According to DD-PBE0 on HSE06 geometries, the complex formed by beryllium at the aluminum position and hafnium at the aluminum position (Be_{Al}–Hf_{Al}) in 2H-AlN (charge -1, spin 1/2, about C1 symmetry, nucleus: Al with 4 N at 1.87 to 1.90 Å, 5.41 Å from the atom with the most spin) has a quadrupole coupling constant C_Q(²⁷Al) of 2.13 MHz and an integrated spin magnetization in the atom's Voronoi volume of 0.006 electrons.